Simulation summary

PdTeSe in C2/m, (001) surface, 11.5 Å film by LDA => average DOS within approximately ±0.2 eV of the Fermi level 0.537 states/eV per atom
Ta (tantalum) in Im-3m, (110) slab, film 9.4 angstroms in thickness by PBE => average DOS within approximately ±0.2 eV of the Fermi level 1.321 states/eV per atom
AgTiGe, (10-10) film, about 12 Å thick (on the ordered crystal's own axes), with Pd for the outermost Ag by r2SCAN => average DOS within approximately ±0.2 eV of the Fermi level 0.492 states/eV per atom, spin polarisation near the Fermi level 38.51 %, highest spin moment of any atom 0.903 μB
(111)-oriented β-cobalt surface, film 4.0 angstroms in thickness by PBEsol => average DOS within approximately ±0.2 eV of the Fermi level 0.770 states/eV per atom, spin polarisation near the Fermi level -58.94 %, highest spin moment of any atom 1.752 μB
TaS2 (tantalum disulfide) in R-3m by rev-vdW-DF2 => average DOS within approximately ±0.2 eV of the Fermi level 0.507 states/eV per atom
(100)-oriented orthorhombic platinum silicide surface, film 11.2 angstroms in thickness by PBE => average DOS within approximately ±0.2 eV of the Fermi level 0.279 states/eV per atom
Ag in R-3m by SCC-DFTB (tight binding) => average DOS within approximately ±0.2 eV of the Fermi level 0.349 states/eV per atom, mean Fermi velocity ⟨v_F⟩ 10.95 10⁵ m/s
Cr (chromium), (001) surface slab, ~10 Å thick, outermost Cr replaced by Mn by WC (remark: doubtful) => average DOS within approximately ±0.2 eV of the Fermi level 0.636 states/eV per atom, spin polarisation near the Fermi level 1.24 %, highest spin moment of any atom 3.062 μB
(100)-oriented orthorhombic ruthenium diboride surface, film 4.3 angstroms in thickness by PBEsol => average DOS within approximately ±0.2 eV of the Fermi level 0.455 states/eV per atom
AuGa2 in Fm-3m by PBE => average DOS within approximately ±0.2 eV of the Fermi level 0.325 states/eV per atom, mean Fermi velocity ⟨v_F⟩ 11.32 10⁵ m/s
RuCoNiAl in F-43m by LDA => average DOS within approximately ±0.2 eV of the Fermi level 1.182 states/eV per atom, mean Fermi velocity ⟨v_F⟩ 1.815 10⁵ m/s, spin polarisation near the Fermi level 14.54 %, highest spin moment of any atom 0.824 μB
AlB2-type yttrium diboride by PBEsol => average DOS within approximately ±0.2 eV of the Fermi level 0.323 states/eV per atom, mean Fermi velocity ⟨v_F⟩ 6.118 10⁵ m/s
(10-10)-oriented PdNi surface in R-3m, film 3.8 angstroms in thickness by PBEsol => average DOS within approximately ±0.2 eV of the Fermi level 1.744 states/eV per atom, spin polarisation near the Fermi level -70.56 %, highest spin moment of any atom 0.945 μB
(11-20)-oriented rhombohedral bismuth surface in R-3m, film 9.2 angstroms in thickness by LDA (remark: doubtful) => average DOS within approximately ±0.2 eV of the Fermi level 0.245 states/eV per atom
(110)-oriented YCu surface in Pm-3m, film 4.8 angstroms in thickness by r2SCAN => average DOS within approximately ±0.2 eV of the Fermi level 0.985 states/eV per atom
W2Mo2STe7 in Pm, isolated sheet, 2-layer stack by PBE+rVV10L => average DOS within approximately ±0.2 eV of the Fermi level 0.318 states/eV per atom
(001)-oriented FeB-type hafnium monosilicide surface, film 10.4 angstroms in thickness by PBEsol => average DOS within approximately ±0.2 eV of the Fermi level 0.626 states/eV per atom
(11-20)-oriented TiNiSi4 surface in R-3m, film 7.3 angstroms in thickness by vdW-DF-cx => average DOS within approximately ±0.2 eV of the Fermi level 0.473 states/eV per atom
CuS2 (copper disulfide) in Pnnm, (100) slab, film 11.8 angstroms in thickness by PBE => average DOS within approximately ±0.2 eV of the Fermi level 0.457 states/eV per atom
(11-20)-oriented TaSiC2 surface in R3m, film 9.6 angstroms in thickness by LDA => average DOS within approximately ±0.2 eV of the Fermi level 0.269 states/eV per atom
(100)-oriented CuAlH4 surface in Cmmm, film 8.8 angstroms in thickness by PBE => average DOS within approximately ±0.2 eV of the Fermi level 0.101 states/eV per atom
MgAg3, (100) surface slab, ~8 Å thick, outermost Mg replaced by Zn by revPBE (remark: doubtful) => average DOS within approximately ±0.2 eV of the Fermi level 0.340 states/eV per atom
IrO2 in P42/mnm, (100) surface, 6.7 Å film by PBE => average DOS within approximately ±0.2 eV of the Fermi level 0.755 states/eV per atom
TiSe (titanium monoselenide), (001) surface slab, thickness ≈ 9 Å by PBE => average DOS within approximately ±0.2 eV of the Fermi level 1.162 states/eV per atom
(100)-oriented Ca2Pd2Ge surface in Fdd2, film 9.9 angstroms in thickness by PBEsol => average DOS within approximately ±0.2 eV of the Fermi level 0.657 states/eV per atom
TaW, (010) surface slab, approx. thickness: 9 Å, orientation: {110} (parent cubic basis), substitution: Ti for outermost Ta by PW91 => average DOS within approximately ±0.2 eV of the Fermi level 1.268 states/eV per atom
(0001)-oriented Ag3Cd surface in P6_3/mmc, film 7.2 angstroms in thickness by PBEsol (remark: doubtful) => average DOS within approximately ±0.2 eV of the Fermi level 0.276 states/eV per atom
(101)-oriented CoNiSi4 surface in P4/mmm, film 9.2 angstroms in thickness by LDA => average DOS within approximately ±0.2 eV of the Fermi level 0.220 states/eV per atom
hcp Ru in P63/mmc, (0001) surface, 8.6 Å film by PBE => average DOS within approximately ±0.2 eV of the Fermi level 1.274 states/eV per atom
(11-20)-oriented L11 NiCu surface, film 6.2 angstroms in thickness by PBEsol => average DOS within approximately ±0.2 eV of the Fermi level 1.184 states/eV per atom, spin polarisation near the Fermi level -46.81 %, highest spin moment of any atom 0.466 μB
(010)-oriented FeB-type titanium monosilicide surface in Pnma, film 7.3 angstroms in thickness by PW91 => average DOS within approximately ±0.2 eV of the Fermi level 0.694 states/eV per atom
IrPtGeSi in Pmc2_1 by PBE => average DOS within approximately ±0.2 eV of the Fermi level 0.147 states/eV per atom